Simulation summary

HSEsol gives the La_Sb^{×} defect in La4GaSb [C2/c] (24-atom supercell) a density of states within about 0.4 eV of the Fermi energy of 0.867 states/eV per atom. DFT (PBEsol) gives TaTiNb2Zn12 [I4/mmm] a density of states within about 0.4 eV of the Fermi energy of 0.439 states/eV per atom, a polycrystalline shear modulus in the Voigt-Reuss-Hill approximation of 74.76 GPa, a Hill-averaged Young's modulus of 189.4 GPa, a maximum phonon frequency at Γ (simulation cell) of 270.1 cm⁻¹, a ΔE_mix vs. P4/mmm TaNbZn6 and P4/mmm TiNbZn6 of -3.536 meV atom⁻¹ and a Voigt-Reuss-Hill Poisson ratio ν_VRH of 0.267. AM05 gives the B_C defect in dititanium carbide (Ti2C) [I41/amd] (1/8 substitution) a density of states within about 0.4 eV of the Fermi energy of 0.568 states/eV per atom. r2SCAN meta-GGA predicts that ordered Rh2ZnSn0.5Si0.5 [P4/mmm] has a density of states within about 0.4 eV of the Fermi energy of 0.307 states/eV per atom. DFT (PBEsol) predicts that Mg substituting for Ag (4-fold site) in Sr2Ag3InBi4 [C222] (1 in 9) has a density of states within about 0.4 eV of the Fermi energy of 0.316 states/eV per atom. BEEF-vdW gives the Ti_W defect (site 2 of 2) in W3Cr2N5 [P-6m2] (1/12 substitution) a density of states within about 0.4 eV of the Fermi energy of 0.720 states/eV per atom. GAM gives NbPtS2Se2 [Cm] a density of states within about 0.4 eV of the Fermi energy of 0.508 states/eV per atom. r2SCAN meta-GGA gives the Bi_Ag^{×} defect in Pd5Ag2Bi [C2/m] (32-atom supercell) a density of states within about 0.4 eV of the Fermi energy of 0.407 states/eV per atom. HSE12s predicts that a neutral Y-on-Mg antisite (next to 4 Mg and 4 Y) in Mg2YAg [F-43m] (32-atom cell) has a density of states within about 0.4 eV of the Fermi energy of 0.454 states/eV per atom. HISS gives the Ni_Ag defect in Pt6AgIn [P4/mmm] (1/4 substitution) a density of states within about 0.4 eV of the Fermi energy of 0.617 states/eV per atom. MS1 predicts that the Mo_Nb^{×} defect in NbVMo2 [Fm-3m] (32-atom supercell) has a density of states within about 0.4 eV of the Fermi energy of 0.675 states/eV per atom. r2SCAN+rVV10 gives HfTi2RuO8 [Pmmm] (remark: not the ground state) a density of states within about 0.4 eV of the Fermi energy of 0.126 states/eV per atom, a spin polarization near EF of -96.50 % and a max. atomic spin moment ms of 1.254 Bohr magnetons. N12 gives the Sr_La defect (12-fold site) in MgLaSn2 [I-42m] (1/8 substitution) a density of states within about 0.4 eV of the Fermi energy of 0.417 states/eV per atom. LDA (VWN) gives WHfSiGe3 [C2] a density of states within about 0.4 eV of the Fermi energy of 0.304 states/eV per atom. MS-PBEl predicts that Hf2Nb2In [I4/mmm] has a density of states within about 0.4 eV of the Fermi energy of 0.880 states/eV per atom. SG4 gives TaNb5Mo6 [C2/m] a density of states within about 0.4 eV of the Fermi energy of 0.727 states/eV per atom.